| formula | system | functional | remark | result |
|---|---|---|---|---|
| gaseous Zr(NMe2) | name: (dimethylamido)zirconium | G0W0@ωB97X-D3(BJ)//ωB97X-D3(BJ) | not checked against measurements; a ground state's spin is unsure | IE of occupied level 13, numbered from the top with degenerate levels merged 27.5 eV; IE of occupied level 14, numbered from the top with degenerate levels merged 36.2 eV; IE of occupied level 15, numbered from the top with degenerate levels merged 37.2 eV |
| clean m-HfO2(-111) | Cl atom (bonded to Si, and to Hf of the surface; Cl-Si 2.15 Å, Cl-surface Hf 2.83 Å) of intact adsorbed Si2Cl6, adsorbed at a surface density of 0.76 × 10¹⁴ per cm² | PBEsol ΔSCF on r2SCAN+rVV10 geometries | not checked against measurements; at best metastable, as a reacted form is lower | EB(Cl 2p3/2) − EB(Cl 2p3/2, Cl bonded to Si in Si2Cl6 gas) -1.38 eV |
| amorphous In-Ga oxide (In:Ga = 1:1) | In atom (bonded to 6 O; 3.97 Å from the defect) at an O vacancy with one H 3.7 Å away (charge -1; as H on metal; the missing O was bonded to 1 In and 2 Ga; the metals nearest to the vacant site are In at 1.5 Å, In at 2.0 Å, In at 2.4 Å, In at 3.3 Å and Ga at 3.3 Å) | LAK on r2SCAN geometries | such values missed their lab check, which had only other elements; a learned potential made the glass; it may ionize in a larger cell; metals trap two of the electrons, and in HSE06 such forms are almost never as stable as charge +1 | ¹¹⁵In quadrupolar coupling constant C_Q 210 MHz |
| ScCp3 adsorbed on Al/Sc-terminated Al3Sc(111) precovered with 6.9 H per nm² | lateral cell area: 2.03 nm² | rev-vdW-DF2 | the surface itself rearranges; the search may have missed a lower arrangement of the layer | minimum bond length from adsorbed-species carbon to surface scandium 2.47 Å; maximum Sc-C bond length within the adsorbate 2.52 Å; r_max(C–C), adsorbate-internal bonds 1.45 Å |
| non-crystalline Ga2O3 | O atom (bonded to 3 Ga; 3.00 Å from the defect) at an O vacancy (charge 0; the missing O was bonded to 3 Ga; nearest metals Ga at 1.6 Å, Ga at 1.8 Å, Ga at 2.1 Å, Ga at 3.1 Å and Ga at 3.3 Å) | r²SCAN | not checked against measurements; a learned potential made the glass; with the core hole its sign may differ | O 1s BE shift (initial state only) vs. mean O BE of the defect-free film 0.13 eV; initial-state ΔBE(O 1s) vs. the same atom without the defect -0.27 eV |
| a-In-Zn-O (In:Zn = 2:1) containing an H_i defect | 168-atom cell, configuration 6, Fermi energy at the conduction band edge, ½H2 reference | DD-PBE0 | a learned potential made the glass; the activation energy is too high, to judge by measurements; corrected for the glass's own relaxation | E_form,min + E_mig (long-range), charge +1 0.01 eV |
| α-quartz GeO2 | F substitutional on O (FO), spin magnetic moments of 1 and 0 μB in charge states 0 and -1, respectively, metastable in charge state 0 | HSE | one charge is never the lowest (negative U); it has rearranged away from the named sites; such energies were too low in their lab check | vertical photoionization energy for electron emission from charge state -1 4.09 eV; vertical emission energy for radiative capture of a hole by the defect in charge state -1 1.49 eV |
| amorphous In-Zn oxide (In:Zn = 1:2) | Zn atom (bonded to 5 O at 1.96 to 2.35 Å), defect-free, quenched sample 4 | HSE06 on r2SCAN geometries | such values missed their lab check; a learned potential made the glass; the sign means little, as η is near 1 | ⁶⁷Zn quadrupole coupling constant (C_Q) -16.1 MHz |